Calculated properties

PBEsol + Boltzmann transport gives carbon adsorption system on fcc iridium (111) with one adsorbed atom per cell (102 Å² surface cell) (remark: the same calculation in r2SCAN missed its lab check) a diffuse scattering fraction 1 - p (0 for specular scattering) of 0.709, a (ρ_film − ρ_0)·t/2 for a thick film with two identical surfaces of 4.17 μΩ cm nm, a diffuse surface scattering cross section per defect of 17.7 Å² and a defect contribution to resistivity times film thickness, relative to the clean surface and normalized to 1 defect/nm² of 1.04 μΩ cm nm.